{"compound": "VPd8", "space_group": "I4/mmm", "system": "Pt_Pd (next to 10 Pd and 2 V), 1 in 24", "method": "r2SCAN+SOC", "density of states within about 0.4 eV of the Fermi level [states/eV per atom]": 0.996}
{"compound": "LaTaN2O", "space_group": "Pbcm", "method": "PBEsol", "formation energy [eV per atom]": -2.09}
{"compound": "Co3Ni(100) slab", "space_group": "Pmmn", "system": "7.9 Å film", "method": "HSE06", "remark": "doubtful: the cells may be in different spin or electronic states, so their differences needn't come from the stated change", "density of states within about 0.2 eV of the Fermi level [states/eV per atom]": 0.220, "spin polarisation near the Fermi level [%]": 8.98, "largest spin moment on one atom [μB]": 2.143}
{"compound": "Cd2In2O5(11-20) slab", "space_group": "R3m", "system": "3.5 Å film", "method": "r2SCAN+D3(BJ)", "ionization potential [eV]": 5.92}